DFT results

formula & space group & case & theory & result \\
\hline
CdCoC$_{2}$O$_{6}$ & R$\bar{3}$ & neutral antisite Cd on the Co sublattice, 40-atom cell & PBEsol+DMFT & largest persistent d-electron local moment in the paramagnet 2.858 Bohr magnetons; largest instantaneous d-shell moment m$_{inst}$ 2.883 Bohr magnetons \\
MoNiAs & P-62m & - & PBEsol+DMFT & largest persistent d-electron local moment in the paramagnet 0.200 Bohr magnetons; largest instantaneous d-shell moment m$_{inst}$ 1.794 Bohr magnetons; mass enhancement m*/m 1.226 \\
MnAuZn$_{2}$ & I$\bar{4}$m2 & - & PBEsol+DMFT & largest persistent d-electron local moment in the paramagnet 3.405 Bohr magnetons; largest instantaneous d-shell moment m$_{inst}$ 3.538 Bohr magnetons \\
tetragonal RuLaCs$_2$O$_6$ & I4/mmm & - & PBEsol+DMFT & largest persistent d-electron local moment in the paramagnet 0.518 Bohr magnetons; largest instantaneous d-shell moment m$_{inst}$ 1.763 Bohr magnetons; mass enhancement m*/m 1.278 \\
MgMnCr$_{4}$Se$_{8}$ & I$\bar{4}$m2 & Cd atom occupying a Cr lattice site, 1 in 8 & PBEsol+DMFT & largest persistent d-electron local moment in the paramagnet 4.699 Bohr magnetons; largest instantaneous d-shell moment m$_{inst}$ 4.735 Bohr magnetons \\
TiNb$_{2}$Ge$_{2}$ & P4/mbm & - & PBEsol+DMFT & largest persistent d-electron local moment in the paramagnet 0.062 Bohr magnetons; largest instantaneous d-shell moment m$_{inst}$ 1.731 Bohr magnetons; mass enhancement m*/m 1.133 \\
SrRuPF & P4/nmm & - & PBEsol+DMFT & largest persistent d-electron local moment in the paramagnet 0.000 Bohr magnetons; largest instantaneous d-shell moment m$_{inst}$ 1.416 Bohr magnetons; mass enhancement m*/m 1.092 \\
YFeF$_{6}$ & C2/m & (100) face, 10.5 Å film & PBEsol+DMFT & largest persistent d-electron local moment in the paramagnet 4.812 Bohr magnetons; largest instantaneous d-shell moment m$_{inst}$ 4.830 Bohr magnetons \\
WV2O5N & Cm & middle pair & PBEsol+DMFT & largest persistent d-electron local moment in the paramagnet 1.926 Bohr magnetons; largest instantaneous d-shell moment m$_{inst}$ 2.199 Bohr magnetons \\
c-Zr$_{3}$N$_{4}$ & - & Rh atom occupying a Zr lattice site, 16.7% Rh & PBEsol+DMFT & largest persistent d-electron local moment in the paramagnet 0.305 Bohr magnetons; largest instantaneous d-shell moment m$_{inst}$ 1.349 Bohr magnetons \\
Ba$_{2}$NiF$_{6}$ & - & slab cut parallel to the (0001) plane, about 9 Å thick (on the ordered crystal's own axes), with Ca for the outermost Ba & PBEsol+DMFT & largest persistent d-electron local moment in the paramagnet 1.923 Bohr magnetons; largest instantaneous d-shell moment m$_{inst}$ 1.943 Bohr magnetons \\
Sc$_{2}$VPt$_{9}$ & P4/mmm & neutral Pt-site vacancy (site 2 of 4), 24-atom cell & PBEsol+DMFT & largest persistent d-electron local moment in the paramagnet 0.628 Bohr magnetons; largest instantaneous d-shell moment m$_{inst}$ 1.962 Bohr magnetons \\
Zn2AlIn2MnS8 & C2/m & - & PBEsol+DMFT & largest persistent d-electron local moment in the paramagnet 3.943 Bohr magnetons; largest instantaneous d-shell moment m$_{inst}$ 4.068 Bohr magnetons \\
CoI3 & R-3 & - & PBEsol+DMFT & largest persistent d-electron local moment in the paramagnet 0.040 Bohr magnetons; largest instantaneous d-shell moment m$_{inst}$ 1.293 Bohr magnetons \\
L12 Pt$_{3}$Sn & - & Ru atom occupying a Sn lattice site, 1 in 8 & PBEsol+DMFT & largest persistent d-electron local moment in the paramagnet 1.920 Bohr magnetons; largest instantaneous d-shell moment m$_{inst}$ 2.292 Bohr magnetons \\
Cu$_{3}$FeS$_{4}$ & I$\bar{4}$2m & Ni atom occupying a Fe lattice site, 1 in 4 & PBEsol+DMFT & largest persistent d-electron local moment in the paramagnet 1.700 Bohr magnetons; largest instantaneous d-shell moment m$_{inst}$ 2.365 Bohr magnetons \\
TiTa2Ge6 & C222 & - & PBEsol+DMFT & largest persistent d-electron local moment in the paramagnet 0.101 Bohr magnetons; largest instantaneous d-shell moment m$_{inst}$ 1.629 Bohr magnetons; mass enhancement m*/m 1.041 \\
Mn$_{2}$CoAl & F$\bar{4}$3m & Li atom occupying an Al lattice site, 1 in 8 & PBEsol+DMFT & largest persistent d-electron local moment in the paramagnet 3.458 Bohr magnetons; largest instantaneous d-shell moment m$_{inst}$ 3.637 Bohr magnetons \\
WPt$_{2}$Ni$_{2}$ & C2/m & neutral W-site vacancy, 30-atom cell & PBEsol+DMFT & largest persistent d-electron local moment in the paramagnet 0.233 Bohr magnetons; largest instantaneous d-shell moment m$_{inst}$ 1.053 Bohr magnetons \\
ZrNi$_{4}$P$_{2}$ & P4$_{2}$/mnm & - & PBEsol+DMFT & largest persistent d-electron local moment in the paramagnet 0.081 Bohr magnetons; largest instantaneous d-shell moment m$_{inst}$ 0.995 Bohr magnetons; mass enhancement m*/m 1.294 \\
SiN2 & Pa-3 & Ti substituting for Si, 1 in 16 & PBEsol+DMFT & largest persistent d-electron local moment in the paramagnet 0.000 Bohr magnetons; largest instantaneous d-shell moment m$_{inst}$ 1.200 Bohr magnetons \\
La$_{3}$Ni$_{2}$N$_{3}$SbP & Cmcm & - & PBEsol+DMFT & largest persistent d-electron local moment in the paramagnet 0.000 Bohr magnetons; largest instantaneous d-shell moment m$_{inst}$ 0.729 Bohr magnetons; mass enhancement m*/m 1.018 \\
IrRhCoCu & P3m1 & - & PBEsol+DMFT & largest persistent d-electron local moment in the paramagnet 0.971 Bohr magnetons; largest instantaneous d-shell moment m$_{inst}$ 1.679 Bohr magnetons; mass enhancement m*/m 1.795 \\
MnGaGe & P4/nmm & Na atom occupying a Ge lattice site, 1 in 8 & PBEsol+DMFT & largest persistent d-electron local moment in the paramagnet 2.909 Bohr magnetons; largest instantaneous d-shell moment m$_{inst}$ 3.221 Bohr magnetons \\
FeBi$_{2}$HfO$_{6}$ & P2$_{1}$/c & - & PBEsol+DMFT & largest persistent d-electron local moment in the paramagnet 3.854 Bohr magnetons; largest instantaneous d-shell moment m$_{inst}$ 3.876 Bohr magnetons \\
Sc$_{2}$Rh$_{4}$TlAl & P4/mmm & - & PBEsol+DMFT & largest persistent d-electron local moment in the paramagnet 0.028 Bohr magnetons; largest instantaneous d-shell moment m$_{inst}$ 1.164 Bohr magnetons; mass enhancement m*/m 1.061 \\
Fe$_{3}$Ge & Pm$\bar{3}$n & neutral antisite Fe on the Ge sublattice, 32-atom cell & PBEsol+DMFT & largest persistent d-electron local moment in the paramagnet 1.764 Bohr magnetons; largest instantaneous d-shell moment m$_{inst}$ 2.347 Bohr magnetons \\
β-TiCu$_{4}$ & - & - & PBEsol+DMFT & largest persistent d-electron local moment in the paramagnet 0.125 Bohr magnetons; largest instantaneous d-shell moment m$_{inst}$ 1.678 Bohr magnetons; mass enhancement m*/m 1.119 \\
TiTa$_{5}$Al$_{2}$C$_{4}$ & P$\bar{3}$m1 & - & PBEsol+DMFT & largest persistent d-electron local moment in the paramagnet 0.021 Bohr magnetons; largest instantaneous d-shell moment m$_{inst}$ 1.518 Bohr magnetons \\
Mn$_{3}$Ge & P6$_{3}$/mmc & - & PBEsol+DMFT & largest persistent d-electron local moment in the paramagnet 1.520 Bohr magnetons; largest instantaneous d-shell moment m$_{inst}$ 2.420 Bohr magnetons \\
rhombohedral Mn$_2$YSi & R3m & - & PBEsol+DMFT & largest persistent d-electron local moment in the paramagnet 0.554 Bohr magnetons; largest instantaneous d-shell moment m$_{inst}$ 2.078 Bohr magnetons; mass enhancement m*/m 1.426 \\
Y$_{2}$Fe$_{3}$Si & P6$_{3}$/mmc & - & PBEsol+DMFT & largest persistent d-electron local moment in the paramagnet 1.179 Bohr magnetons; largest instantaneous d-shell moment m$_{inst}$ 2.075 Bohr magnetons \\